Computed values

Formula  Symmetry  expt.  Method  Result
Nb3 Sc2 Si4  P21/c, no. 14  -  PBE  computed band gap 0.00 eV
Pd1 S1 Se1  P21/c, no. 14  Pd1 S1 Se1 (PdS2 type): band gap 0.65 eV  HSE06  computed band gap 0.82 eV
Ca1 Cr1 F5  C2/c, no. 15  -  r2SCAN  D_calc 3.15 g cm⁻³; E_compound − E_competing phases 7 meV/atom; cohesive energy 5.01 eV/atom
CoFeO2(OH)2  Pm  -  r²SCAN+U  bulk modulus K 159 GPa